Within r2SCAN ΔSCF on r2SCAN+rVV10 geometries, a C atom (in C6H18N3Sn; bonded to 3 H and N; one of 6 alike) of the adsorbed product of the step O-H* + Sn(NMe2)4 → O-Sn(NMe2)3* + HNMe2 on (101) face of alpha-cristobalite SiO₂ carrying 4.9 hydroxyls per square nanometre as single silanols (at a coverage of 0.61/nm²) (remark: not checked against measurements; the product may have lower forms) is found to have a XPS chemical shift of C 1s relative to carbon bonded to 3 H and N in gaseous tetrakis(dimethylamino)tin of 0.44 eV, an initial-state C 1s binding-energy shift vs. C bound to 3 H and N in gas-phase TDMASn of 1.15 eV and a final-state (screening) part of the C 1s shift (relative to C bonded to 3 H and N in gaseous Sn(NMe2)4) of -0.71 eV.
N on O's site in amorphous InGaZnO4 (cooled at 270 K/ps) (at an O site originally bonded to Ga at 1.89 Å, Zn at 2.04 Å, Zn at 2.04 Å, Zn at 2.10 Å, Fermi level at the conduction band minimum, against ½N2 and ½O2) was studied in DFT (r2SCAN) (remark: a learned potential made the glass; not checked against measurements, and a related check on crystals missed; a single hole may be bound too weakly; one site in one model; may include the glass's own relaxation), where its defect formation energy E^f[X^q] for q = 0 equals 4.74 eV.